Simulation summary

| formula | space group | theory | remark | alloy formation enthalpy from the I41/amd parent compounds NbO₂ and WO₂ [meV atom⁻¹] |
|---|---|---|---|---|
| Nb3WO8 | C222 | DFT-LDA | doubtful: the cell and its end members may not have kept one structure | -14.87 |